Computed values

HSE06 gives CdSe (space group Fm-3m) (+1% biaxial strain in the (001) plane) a strain energy of 1.752 meV per atom and a half-trace of the in-plane stress tensor (compression negative) of 1.187 GPa.

r2SCAN gives tetragonal CuS2Sc (space group I-42d, no. 122) (+2.25% shear strain between [001] and [110]) a strain energy of 0.693 meV per atom and a tangential stress of 0.471 GPa.